With rev-vdW-DF2, we obtain for CH₃CH(CH₃)OH adsorbed on the Mo(110) surface precovered with 5.3 × 10^14 Br atoms/cm² (simulation cell of 1.12 nm² in the surface plane) (remark: the layer rearranges into a higher form than its reference, and a lower one may exist) a shortest O–Mo bond length between adsorbate and surface of 2.24 Å, a r(C–C) within the adsorbate of 1.52 Å and a r(C–O) within the adsorbate of 1.47 Å.